With HSE06 hybrid DFT, we obtain for carbon incorporated on the oxygen sublattice complexed with niobium incorporated on the hafnium sublattice in monoclinic HfO₂ [P2₁/c] (charge -2, spin 1/2, on the O site with 4 Hf at a mean 2.20 Å, about C1 symmetry, nucleus: C with 1 Nb at 1.99 Å and 3 Hf at 2.15 to 2.20 Å, part of the defect, 1.99 Å from the atom with the most spin) a smallest-magnitude principal value of the ¹³C hyperfine tensor of -7.59 MHz, an intermediate-magnitude principal value of the ¹³C hyperfine tensor of -12.6 MHz, a ¹³C hyperfine principal value A_zz (largest in magnitude) of -19.1 MHz and a core spin-polarisation contribution to the ¹³C Fermi contact term of 1.85 MHz.
Calculations on interstitial H in amorphous In-Hf-Zn oxide (In:Hf:Zn = 3:1:2) (mean over sites) with HSE06 hybrid DFT (remark: a learned potential made the glass; not checked against measurements) yield a minimum one-hop energy barrier, proton to another O atom, q = +1 of 0.67 eV.
With DD-r²SCAN, we obtain for aluminum incorporated on the silicon sublattice complexed with magnesium incorporated on the silicon sublattice in 4H-SiC [P6₃mc] (lowest-energy configuration for each charge state) (remark: the spin is unsure; not checked against measurements) a min eig(P_ij), elastic dipole tensor, q = -1, E_F − E_VBM = 0 (positive for expansion) of 13.1 eV, an elastic dipole P_mid (intermediate eigenvalue, positive for outward expansion of the crystal), charge -1, E_F = VBM of 16.8 eV and a most positive principal value of the elastic dipole tensor for charge state -1, Fermi level pinned at the VBM (positive for an expansive defect) of 19.6 eV.
With r²SCAN-D4/SMD//B3LYP-D4, we obtain for the aqueous cleavage of the Si-O bond of Si(NH2)(OH)2-OSiH3 (a cluster model of silicon oxynitride) by H3PO4 with H3O⁺ (3 further explicit waters, etchant at 1 mol/L, its parts already together, associative path) (remark: this method missed its lab check) a Gibbs energy ΔG at 25 °C of the third intermediate (an adduct) referenced to infinitely separated reactants of -6.0 kJ/mol, a free energy of the fourth transition state (Si–O bond breaking with hydrogen transfer) with respect to the isolated reactants at 25 °C of 22.9 kJ/mol, a G_rel of the 4th intermediate (adduct, 25 °C, separated reactants as reference) of -35.4 kJ/mol, a Gibbs free energy of TS5 (H transfer) relative to the separated reactants at 25 °C of -5.4 kJ/mol, a Gibbs free energy of the fifth intermediate (adduct) relative to the separated reactants at 25 °C of 5.8 kJ/mol and a G_rel of the 6th TS (Si–O bond scission, T = 25 °C, zero at separated reactants) of 9.8 kJ/mol.
With r2SCAN meta-GGA, we obtain for Ti-doped Σ9 (114)[11̄0] symmetric tilt grain boundary of fcc Ir (Ir substitutional site, 0.9 Å off the boundary plane, 1 solute/1.25 nm²) (remark: this method missed its lab check) an E_seg relative to a substitutional site in bulk Ir (negative if bound) of -0.35 eV.
With DD-RSH-CAM, we obtain for Li on Bi's site in BiSbTe3 [P2/m] (an ordered alloy) a nearest-neighbor Li-Te distance (charge state -2) of 2.90 angstrom and a displacement of Li from the lattice site in charge state -2 of 0.04 angstrom.
With ωB97M-V/SMD//B3LYP-D4, we obtain for the intermediate in the aqueous cleavage of the Si-O bond of Si(OSiH3)(OH)F-OSiH3 (a cluster model of SiO2) by OH⁻ with N(CH3)4⁺ (3 further explicit waters, etchant at 1 mol/L, its parts already together, associative path; at this point: adduct) a Si–O(leaving group) Wiberg bond index of 0.54, an IAO charge on the central Si atom of 1.89 e and a charge of the departing O atom in the intrinsic atomic orbital basis of -1.01 e.
With HSE06 hybrid DFT, we obtain for hafnium incorporated on the aluminum sublattice complexed with yttrium incorporated on the aluminum sublattice in wurtzite AlN (charge -1, spin 1, about Cs symmetry, nucleus: Al with 4 N at 1.80 to 1.92 Å, 3.27 Å from the atom with the most spin, mean of 2 alike) a ²⁷Al nuclear quadrupole coupling constant (NQCC) of -5.39 MHz, a quadrupolar asymmetry parameter η_Q of 0.84, a Voronoi spin population of the atom of 0.015 electrons, a s-projected spin magnetization within the atom's PAW sphere of 0.004 electrons, a p-projected spin magnetization within the atom's PAW sphere of 0.004 electrons and a N_d↑ − N_d↓ in the atom's PAW sphere of 0.002 electrons.
With r²SCAN+rVV10, we obtain for the band of the antisymmetric C-H stretch of CH2 bonded to C and N (2 modes per cell) at the reacting site before the step O-SiH2(NEt2)* + H2O → O-SiH2(OH)* + HNEt2 (earlier: SiH2(NEt2)2 binds at O-H and loses NEt2 as HNEt2) on amorphous InGaZnO₄ surface with 6.9 OH groups per nm² (lateral cell size 1.2 nm²) (remark: such values missed their lab check in r2SCAN+rVV10; one small patch, and a learned potential made the glass) a harmonic vibrational frequency (intensity-weighted average) of 3040 cm⁻¹, an anharmonic wavenumber ν̃_anh (Morse approximation) of 2910 cm⁻¹ and a harmonic vibrational frequency upon H-to-D isotopic substitution of 2253 cm⁻¹.
Calculations on aqueous-phase scission of the germanium–oxygen bond in GeH(SiH₃)₂-OH (a molecular model for SiGe) by HF (plus 3 explicit H2O, etchant conc. 1 M, proceeding directly with no adduct on a path other than the lowest found) with LC-ωPBE-D3(BJ)/SMD//B3LYP-D4 (remark: this method missed its lab check) yield a free energy of activation ΔG_act (25 °C, max. rise from reactants or any prior minimum) of 64.9 kJ/mol.
With r2SCAN meta-GGA, we obtain for an O atom (bonded to 1 In and 3 Zn at 1.98 to 2.12 Å) in non-crystalline In-Zn oxide of metal composition In:Zn = 1:3 (defect-free, melt-quenched sample 7) (remark: such values missed their lab check; a learned potential made the glass) a ¹⁷O QCC (C_Q) of 2.89 MHz and a η_Q of 0.04.
Calculations on near-interface V_S, amorphous SiO₂ on 1L MoS₂ (1.5 Å into the monolayer MoS2 from interface 1, at a site bonded to 3 Mo, Fermi level at the VBM of monolayer MoS2, against orthorhombic S8) with r²SCAN+rVV10 (remark: one site in one model; a broken-symmetry spin state; not checked against measurements) yield a formation energy of the defect with charge q = -1 of 4.34 eV.
With r²SCAN+rVV10, we obtain for SF6 adsorbed on bare Cu(100) (coverage 0.99 per nm², intact) (remark: at best metastable, as a reacted form is lower in r2SCAN+rVV10) a surface distortion energy of 0.00 eV, a distortion energy of the adsorbate, E_dist,ads of 0.00 eV, an adsorbate-slab interaction energy, excluding deformation energies of -0.27 eV and a non-local van der Waals contribution to the adsorption energy of -0.21 eV.
Calculations on manganese incorporated on the gallium sublattice in β-Ga₂O₃ [C2/m] (octahedrally coordinated Ga site, +1 charge state, spin with 3 unpaired electrons, without carrier scattering, 1e20 cm⁻³ defects) with PBEsol (partly with r²SCAN force constants) + T-matrix and Boltzmann transport (remark: the same calculation in r2SCAN missed its lab check on dopants that give free carriers; leaves out scattering by the defect's spin or reorientation; the longest shear waves are probably too slow) yield an average defect scattering rate of 1 THz phonons from mass contrast alone of 0.0041 ns⁻¹.
With r2SCAN meta-GGA, we obtain for a Si dangling bond (backed by two N and one O) with added F near the interface of Si2N2O on Si(001) (3.5 Å into the amorphous Si2N2O from interface 1) (remark: one site in one model; the site was built around H, so may be tight; a lower structure may be missing; not checked against measurements) a binding energy of F relative to a free F atom (positive if bound), charge state 0 before and after binding of 6.75 eV, a F detachment energy to a free atom (electron chemical potential at the Si valence band top, positive if bound) of 6.75 eV, an E_bind (isolated F atom reference, E_F = E_V + E_g/2 of Si, > 0 if bound) of 6.75 eV and an energy required to remove F as a free atom with E_F at the bottom of the Si conduction band of 6.75 eV.
With LC-ωPBE-D3(BJ)/SMD//B3LYP-D4, we obtain for the aqueous cleavage of the Si-H bond of Si(SiH3)2F-H (a cluster model of silicon) by OH⁻ with N(CH3)4⁺ (3 further explicit waters, etchant at 1 mol/L, its parts already together, associative path) (remark: this method missed its lab check; the change with temperature is unreliable) a log₁₀(k_TST/s⁻¹) per bond (80 °C, [preassociated etchant] = 1 M) of 5.4.